First-principles data

Compound & Symmetry & Functional & Result \\
\hline
CaCu4Al & Cmmm & r2SCAN meta-GGA & shear modulus 44.2 GPa; Young's modulus E 115 GPa; lateral contraction ratio ν 0.30; density ρ 5.78 g/cm³; bulk modulus of elasticity 96.6 GPa; universal elastic anisotropy (AU) 0.12 \\
Ge2Na6Se7 & #15 & r2SCAN+rVV10 & shortest Ge–Se distance 2.33 angstrom; shortest Na–Se distance 2.82 angstrom \\
Remeika phase Ir4Sn13Sr3 & - & r2SCAN meta-GGA & n(Ir 5d) per atom summed over filled states 8.2; normalized first moment of the occupied Ir 5d projected density of states about EF -2.90 eV; n(Sn 5s) per atom summed over filled states 1.6; normalized first moment of the occupied Sn 5s projected density of states about EF -7.30 eV; n(Sn 5p) per atom summed over filled states 2.6; normalized first moment of the occupied Sn 5p projected density of states about EF -3.15 eV \\
IrNa2O4Rb2 & #14 & r2SCAN meta-GGA & calculated minimum direct energy gap 1.19 eV; calculated Eg (with SOC) 1.09 eV \\
As3La8PTe4 & #166 & r2SCAN+rVV10 & ε2^inter(3 eV) 5.7; ε2^inter(5 eV) 8.6 \\
La2NiScSe5 & #36 & HSE06 hybrid DFT & calculated minimum direct energy gap 0.37 eV \\
FeNiPd6 & P4/mmm & r2SCAN meta-GGA & colour parameter L* 86; a* coordinate in CIELAB color space 2; colour coordinate b* 4; chroma C* 4 \\
Sc6RuIn5 & Cmmm & r2SCAN meta-GGA & unscreened free-carrier plasma energy ħω_p 2.00 eV; lowest unscreened intraband plasma energy over electric-field directions 1.83 eV; lowest plasmon frequency 12.95 eV; solar absorptance at zero transmittance 44 %; light transmittance τv of a 10 nm layer 24 %; width of the photon-energy range with hyperbolic dispersion 0.00 eV \\
kappa-phase Hf9Mo4P & - & r2SCAN meta-GGA & bulk elastic modulus 147 GPa \\
CsCl-type CoHf & - & r2SCAN meta-GGA & electronic density of states at the Fermi level N(EF) 0.38 per eV per atom \\
BGa2O6Y & #15 & r2SCAN meta-GGA & me* (DOS) 0.47 m_0; conduction-band effective DOS at 300 K 8.1e+18 per cm³; ΔE to next CB 1.57 eV; hole effective mass 2.7 m_0; hole DOS mass mdh 3.0 m_0; valence-band effective DOS at 300 K 1.3e+20 per cm³ \\
cobalt(IV) oxide & #62 & r2SCAN+U & me* (DOS) 6.2 m_0; conduction-band effective DOS at 300 K 3.9e+20 per cm³; energy separation to the next conduction band of the same spin 0.15 eV; hole effective mass 2.1 m_0; hole DOS mass mdh 3.4 m_0; valence-band effective DOS at 300 K 1.6e+20 per cm³ \\
Y3Ni3Ir & Cmcm & r2SCAN meta-GGA & formation energy -0.49 eV/atom \\
Co2P2Y & #164 & r2SCAN meta-GGA & Y 4d contribution to N(EF) in states per eV per Y atom 0.37; Co 3d contribution to N(EF) in states per eV per Co atom 0.97; P 3p contribution to N(EF) in states per eV per P atom 0.27 \\
BaCeLiO3 & #63 & r2SCAN+U & hole effective mass along the b axis 38 m_0 \\
Sc2FeSnSi & C2/m & r2SCAN meta-GGA & average Bader volume of Sc 12.1 Å^3; average Bader volume of Fe 16.5 Å^3; average Bader volume of Sn 32.7 Å^3; average Bader volume of Si 19.8 Å^3 \\